Simulation summary

Calculations on Be3MgO4 in Pmn2_1 with r2SCAN yield a magnetic moment per atom of 0.00 μ_B/atom. With r²SCAN+U, we obtain for Mn3O8Ta2 in I4_1/a a magnetic moment per atom of 0.00 μ_B/atom. Calculations on Ti2VMoC4 in P63/mmc with r2SCAN yield a magnetic moment per atom of 0.00 μ_B/atom. With HSE06, we obtain for K3NaLi2P18 in P1 a magnetic moment per atom of 0.00 μ_B/atom. With HSE06+D3, we obtain for BS3Si in Cmc2_1 a magnetic moment per atom of 0.00 μ_B/atom. With PBEsol, we obtain for HfTaCAs in P-6m2 a magnetic moment per atom of 0.00 μ_B/atom. Calculations on Ti10GeSi5 in I422 with r2SCAN yield a magnetic moment per atom of 0.00 μ_B/atom. With PBEsol, we obtain for CN2OSc4 in P-3m1 (remark: the magnetic order is undecided) a magnetic moment per atom of 0.01 μ_B/atom.